First-principles data

1. Zr2TaC2N (11-20) surface (P3m1), slab thickness = 4.8 Å: r2SCAN+SOC WF 3.44 eV
2. WPd5Cu4 (110) surface (P4/mmm), slab thickness = 7.9 Å: optB88-vdW WF 5.07 eV